Calculated properties

r2SCAN run on an extra Cu atom in fluorosilicate glass (SiOF) with 7% F, Fermi level at mid-gap (remark: not checked against measurements; the glass is a bond-switching model) finished: most stable charge state = 1 e
PBEsol on r2SCAN geometries run on one Mo interstitial in organosilicate glass (SiCOH) with one CH3 per Si, Fermi level at mid-gap (remark: not checked against measurements; the glass is a bond-switching model; a higher charge may be more stable) finished: most stable charge state = 1 e
DD-PBE0 on r2SCAN geometries run on interstitial La in amorphous Al₂SiO₅, Fermi level at mid-gap (remark: not checked against measurements; a learned potential made the glass) finished: most stable charge state = 3 e
r2SCAN run on interstitial Y in amorphous InGaZnO₄, Fermi level at mid-gap (remark: not checked against measurements; a learned potential made the glass) finished: most stable charge state = 3 e
PBEsol on r2SCAN geometries run on interstitial Tl in amorphous Si₃N₄, Fermi level at mid-gap (remark: not checked against measurements; a learned potential made the glass; the guest binds to a flaw of the glass in some cells) finished: most stable charge state = 1 e
r2SCAN+rVV10 on r2SCAN geometries run on an extra In atom in amorphous Si2N2O, Fermi level at mid-gap (remark: not checked against measurements; a learned potential made the glass) finished: most stable charge state = 1 e
r2SCAN+rVV10 on r2SCAN geometries run on interstitial Cu in amorphous ZnSnO₃, Fermi level at mid-gap (remark: not checked against measurements; a learned potential made the glass) finished: most stable charge state = 2 e
r2SCAN run on amorphous SiBCN with 8% H and one added Cu atom, Fermi level at mid-gap (remark: not checked against measurements; the glass is a bond-switching model; no lower charge was tried; the guest binds to a flaw of the glass in some cells) finished: most stable charge state = -1 e
DD-PBE0 on r2SCAN geometries run on one excess Cd atom in hydrogenated a-SiCN at 39 at.% H, Fermi level at mid-gap (remark: not checked against measurements; the glass is a bond-switching model; no lower charge was tried) finished: most stable charge state = 0.00 e
r2SCAN run on interstitial Pb in amorphous InGaZnO₄, Fermi level at mid-gap (remark: not checked against measurements; a learned potential made the glass) finished: most stable charge state = 2 e
r2SCAN+rVV10 on r2SCAN geometries run on interstitial K in amorphous La₂O₃, Fermi level at mid-gap (remark: not checked against measurements; a learned potential made the glass) finished: most stable charge state = 1 e
HSE06 on r2SCAN geometries run on Si (Fd3̄m, cubic), interstitial nickel atom at a 90° Shockley partial dislocation, Burgers vector 1/6⟨112⟩, line along ⟨110⟩, glide plane (111), core structure: glide set, with the double-period reconstruction, one defect per 15.4 Å of line (remark: not checked against measurements) finished: most stable charge state (at the core, Fermi level at mid-gap) = 0.00 e, most stable charge state (in the bulk, Fermi level at mid-gap) = 0.00 e
r2SCAN+rVV10 on r2SCAN geometries run on interstitial Au in amorphous As₂Se₃, Fermi level at mid-gap (remark: the same calculation in r2SCAN missed its lab check; a learned potential made the glass; no lower charge was tried; the guest binds to a flaw of the glass in some cells) finished: most stable charge state = -1 e
r2SCAN+rVV10 on r2SCAN geometries run on interstitial Na in amorphous Zn₂SiO₄, Fermi level at mid-gap (remark: not checked against measurements; a learned potential made the glass) finished: most stable charge state = 1 e
HSE06 on r2SCAN geometries run on GaAs (F-43m), Be on Ga's site at the Ga core of the 30° Shockley partial, Burgers vector 1/6⟨112⟩, line along ⟨110⟩, glide plane (111), core structure: glide set, with its core atoms paired along the line, one defect per 16.0 Å of line (remark: not checked against measurements) finished: most stable charge state (at the core, Fermi level at mid-gap) = 1 e, most stable charge state (in the bulk, Fermi level at mid-gap) = -1 e
r2SCAN run on interstitial Na in amorphous Si₂N₂O, Fermi level at mid-gap (remark: not checked against measurements; a learned potential made the glass; the guest binds to a flaw of the glass in some cells) finished: most stable charge state = 1 e
DD-PBE0 on r2SCAN geometries run on an extra Ba atom in organosilicate glass (SiCOH) with two methyl groups to three Si, Fermi level at mid-gap (remark: not checked against measurements; the glass is a bond-switching model) finished: most stable charge state = 2 e
HSE06 on r2SCAN geometries run on interstitial Li impurity in a-Si:H with hydrogen concentration of 10 at.%, Fermi level at mid-gap (remark: not checked against measurements; a learned potential made the glass) finished: most stable charge state = 1 e
r2SCAN run on an extra Ga atom in amorphous Al2O3, Fermi level at mid-gap (remark: not checked against measurements; a learned potential made the glass) finished: most stable charge state = 1 e
DD-PBE0 on r2SCAN geometries run on an extra Ga atom in amorphous In2O3, Fermi level at mid-gap (remark: not checked against measurements; a learned potential made the glass) finished: most stable charge state = 3 e
PBEsol on r2SCAN geometries run on interstitial Mn in amorphous SiO₂, Fermi level at mid-gap (remark: not checked against measurements; a learned potential made the glass) finished: most stable charge state = 2 e
HSE06 on r2SCAN geometries run on gallium nitride (GaN) (P6₃mc, hexagonal), V_Ga at the c-type threading screw dislocation, Burgers vector [0001], line along [0001], lowest core structure found, one defect per 10.4 Å of line (remark: not checked against measurements) finished: most stable charge state (at the core, Fermi level at mid-gap) = 1 e, most stable charge state (in the bulk, Fermi level at mid-gap) = -1 e, transition level above the bulk valence band (+1/0, at the core) = 1.83 eV, transition level above the bulk valence band (0/-1, at the core) = 2.11 eV, transition level above the bulk valence band (+1/0, in the bulk) = 0.71 eV, transition level above the bulk valence band (0/-1, in the bulk) = 1.47 eV
r2SCAN+rVV10 on r2SCAN geometries run on amorphous SiOCN with 11% H and one added Li atom, Fermi level at mid-gap (remark: not checked against measurements; the glass is a bond-switching model) finished: most stable charge state = 1 e
DD-PBE0 on r2SCAN geometries run on an extra Ca atom in amorphous silicon oxycarbide with 9% C and no H, Fermi level at mid-gap (remark: not checked against measurements; the glass is a bond-switching model) finished: most stable charge state = 2 e